Q: What does vdW-DF2 give for the (100) surface of Ca6AuAg in I4/mmm (film thickness 13.0 Å) (remark: doubtful: it includes the strain energy of another functional's geometry)?
A: The surface energy is 0.46 J/m2.

Task: estimate the SevenNet-l3i5 (machine-learned potential) result for the (11-20) surface of KOsF6 in R-3 (film thickness 3.8 Å).
Answer: surface energy 0.17 J/m2

Q: What does DFT-HSE06 give for the (11-20) surface of Ti3VC2Sb2 in P3m1 (film thickness 6.4 Å) (remark: doubtful: it includes the strain energy of another functional's geometry)?
A: The surface energy is 1.81 J/m2.

Task: estimate the DFT-r2SCAN result for the (100) surface of TaSn2 in Fddd (film thickness 7.0 Å).
Answer: surface energy 1.42 J/m2

Q: What does DFT-PBEsol give for the (101) surface of Hf4CuZn in P4/mcc (film thickness 3.9 Å)?
A: The surface energy is 1.96 J/m2.

Task: estimate the DFT-PBEsol result for the (100) surface of Cd3SSeTe in Imm2 (film thickness 8.7 Å).
Answer: surface energy 0.31 J/m2

Task: estimate the DFT-r2SCAN result for the (11-20) surface of IrPd5 in P-6m2 (film thickness 5.5 Å).
Answer: surface energy 1.90 J/m2

Task: estimate the DFT-HSE06 result for the (11-20) surface of Be6NiZn in R-3m (5.5 Å film) (remark: doubtful: it includes the strain energy of another functional's geometry).
Answer: surface energy 1.79 J/m2

Task: estimate the GAM result for the (001) surface of CsZnBr3 in C2/m (11.6 Å film) (remark: doubtful: it includes the strain energy of another functional's geometry).
Answer: surface energy 0.08 J/m2

Q: What does PET-OMat-S (machine-learned potential) give for the (110) surface of K2MnHgCl6 in P-1 (film thickness 10.8 Å) (remark: not the ground state)?
A: The surface energy is 0.03 J/m2.

Q: What does DFT-HSE06 give for the (110) surface of SrAg3Ga2 in C2/m (8.2 Å film) (remark: doubtful: it includes the strain energy of another functional's geometry)?
A: The surface energy is 0.84 J/m2.

Task: estimate the HISS result for the (010) surface of PtSn2 in P21/c (film thickness 6.6 Å) (remark: doubtful: it includes the strain energy of another functional's geometry).
Answer: surface energy 0.87 J/m2

Q: What does DFT (LDA) give for the (110) surface of MgSnSb2 in I-42d (9.2 Å film) (remark: doubtful: it includes the strain energy of another functional's geometry)?
A: The surface energy is 0.56 J/m2.

Task: estimate the DFT-r2SCAN result for the (110) surface of Mg4RhNi in P4/mmm (film thickness 4.4 Å).
Answer: surface energy 1.25 J/m2

Q: What does DFT-PBEsol give for the (001) surface of CoRuP2 in P21/m (film thickness 5.8 Å)?
A: The surface energy is 1.94 J/m2.

Task: estimate the DFT-HSE06 result for the (100) surface of Mg5Sb in Cmmm (8.9 Å film) (remark: doubtful: it includes the strain energy of another functional's geometry).
Answer: surface energy 0.62 J/m2